Computed values

| Formula | Space group | System | Theory | Remark | Result |
|---|---|---|---|---|---|
| Ba2CaS3 | #164 | P_S defect (next to 3 Ba and 3 Ca), 1-in-12 replacement | HLE17 | - | net spin moment of the cell 1.018 μB; largest spin moment on one atom 0.384 μB |
| FeSi-type RuSi | - | Fe_Si defect, 1-in-16 replacement | DFT-PBEsol | doubtful: the moment doesn't fit the electron count, so bands are partly filled on this k-mesh | net spin moment of the cell 3.76 μB; largest spin moment on one atom 2.761 μB |
| Li2O | Fm-3m | Se substituting for Li, 1 in 16 | BEEF-vdW | - | net spin moment of the cell 1 μB; largest spin moment on one atom 0.358 μB |
| CoAl11 | #164 | Ni_Co defect, 1-in-4 replacement | DFT-PBEsol | doubtful | net spin moment of the cell 0.880 μB; largest spin moment on one atom 0.370 μB |
| KNa2PO3S | Cm | Sb substituting for S, 1 in 4 | r2SCAN+D3(BJ)-ATM | - | net spin moment of the cell 1 μB; largest spin moment on one atom 0.292 μB |
| S4O15I2 | P1 | Se substituting for I (site 1 of 2), 25% Se | r2SCAN+D3(BJ) | - | net spin moment of the cell 1 μB |
| zero-dimensional perovskite Cs4PbBr6 | #167 | In_Pb defect, 1-in-4 replacement | DFT-PBEsol | - | net spin moment of the cell 1 μB; largest spin moment on one atom 0.348 μB |
| CuMn2Se4 | #141 | Co_Mn defect, 1-in-8 replacement | HSE12s | - | net spin moment of the cell 24 μB; largest spin moment on one atom 4.319 μB |
| ordered Rb0.5Li0.5Br | #71 | V_Li[0] defect, 40-atom simulation cell | r2SCAN+D4 | - | net spin moment of the cell 1 μB; largest spin moment on one atom 0.358 μB |
| CoTeMoO6 | - | V_Co[0] defect in a sheet, 36-atom simulation cell | DFT (r2SCAN) | not the ground state | net spin moment of the cell 11 μB; largest spin moment on one atom 2.951 μB |
| Sn3S5Se | - | Bi_S defect (site 2 of 2) in a sheet, 1-in-20 replacement | DFT (r2SCAN) | - | net spin moment of the cell 1 μB; largest spin moment on one atom 0.305 μB |
| RbLiMoO4 | #9 | Cd_Li defect, 1-in-4 replacement | DFT-PBEsol | - | net spin moment of the cell 1 μB; largest spin moment on one atom 0.145 μB |
| sillimanite (Al2SiO5) | #62 | As_Si defect, 1-in-4 replacement | AM05 | - | net spin moment of the cell 0.999 μB; largest spin moment on one atom 0.233 μB |
| ordered Ga0.375Al0.625N | #6 | Mg_Al defect (site 3 of 4), 1-in-10 replacement | DFT-PBEsol | doubtful: the moment doesn't fit the electron count, so bands are partly filled on this k-mesh | net spin moment of the cell 0.571 μB; largest spin moment on one atom 0.074 μB |
| Ca3AsP2 | P-62m | Si substituting for As, 1 in 6 | PBEsol+SOC | doubtful | net spin moment of the cell 0.437 μB; largest spin moment on one atom 0.050 μB |
| YSc4AlN6 | #6 | V_Sc[0] defect (site 2 of 4), 24-atom simulation cell | rVV10 | doubtful: the moment doesn't fit the electron count, so bands are partly filled on this k-mesh | net spin moment of the cell 0.668 μB; largest spin moment on one atom 0.137 μB |
| GaAl2AsSb2 | #156 | S_As defect (next to 4 Al), 1-in-8 replacement | hybrid DFT (HSE06) | doubtful | net spin moment of the cell 0.000 μB; largest spin moment on one atom 0.000 μB |
| CdNiC2O6 | R-3 | Li substituting for Ni, 1 in 7 | DFT (r2SCAN) | - | net spin moment of the cell 11 μB; largest spin moment on one atom 1.652 μB |
| KFeCr2O8 | #12 | V_Cr[0] defect, 36-atom simulation cell | DFT-PBEsol | not the ground state | net spin moment of the cell 13 μB; largest spin moment on one atom 3.652 μB |
| NaAgMnTe2 | #156 | - | HLE17 | - | net spin moment of the cell 30.02 μB; largest spin moment on one atom 4.487 μB |
| SrAl2Te4 | Cccm | Sb substituting for Te (site 2 of 2), 1 in 24 | r2SCAN+rVV10 | - | net spin moment of the cell 1 μB; largest spin moment on one atom 0.314 μB |
| RbCu2Br3 | #63 | V_Br[0] defect (5-fold site), 24-atom simulation cell | r2SCAN+D3(BJ) | - | net spin moment of the cell 1 μB; largest spin moment on one atom 0.126 μB |
| CsScMo2O8 | #164 | vanadium substitutional on Mo, 1-in-6 replacement | r2SCAN+rVV10 | - | net spin moment of the cell 1 μB; largest spin moment on one atom 0.430 μB |
| LiBa2GaS4 | #11 | Br_S defect (site 1 of 3), 1-in-16 replacement | DFT (r2SCAN) | - | net spin moment of the cell 1 μB; largest spin moment on one atom 0.225 μB |
| RbFeS2O8 | #147 | Fe_i[0] defect, 36-atom simulation cell | DFT-PBEsol | not the ground state | net spin moment of the cell 17 μB; largest spin moment on one atom 3.633 μB |
| FeRh2Pt | #123 | V_Rh[0] defect, 32-atom simulation cell | DFT-PBEsol | doubtful | net spin moment of the cell 30.75 μB |
| CsKNiC4N4 | C2/c | neutral K vacancy, 44-atom cell | DFT (r2SCAN) | - | net spin moment of the cell 1 μB; largest spin moment on one atom 0.268 μB |
| Ca2MgO3 | #164 | As_O defect (next to 3 Ca and 3 Mg), 1-in-12 replacement | optB86b-vdW | - | net spin moment of the cell 0.998 μB; largest spin moment on one atom 0.301 μB |
| InGa3Se2S2 | P-3m1 | Ge substituting for Ga (next to 1 Ga and 3 Se), 1 in 18 | r2SCAN+rVV10 | doubtful | net spin moment of the cell 0.250 μB; largest spin moment on one atom 0.044 μB |
| BeLa3CrS7 | P63 | neutral O interstitial, 24-atom cell | AM05+U | not the ground state | net spin moment of the cell 5.999 μB; largest spin moment on one atom 3.181 μB |
| scheelite LuVO4 | - | Pt_V defect, 1-in-4 replacement | DFT-PBEsol | - | net spin moment of the cell 1 μB; largest spin moment on one atom 0.316 μB |
| rock-salt MgSe | - | Re_Mg defect, 1-in-16 replacement | mTASK | - | net spin moment of the cell 1.009 μB; largest spin moment on one atom 0.959 μB |